Simulation summary

HSE06 hybrid DFT predicts that Ir on the Ti site (Ir_Ti) in Pb2ZrTiO6 (space group R3m, #160) has a nearest-neighbor Ir-O distance (charge state +5) of 1.84 Å, a displacement of Ir from the lattice site in charge state +5 of 0.13 Å, a nearest-neighbor Ir-O distance (charge state +3) of 1.84 Å, a displacement of Ir from the lattice site in charge state +3 of 0.15 Å, a nearest-neighbor Ir-O distance (charge state +2) of 1.88 Å and a displacement of Ir from the lattice site in charge state +2 of 0.16 Å.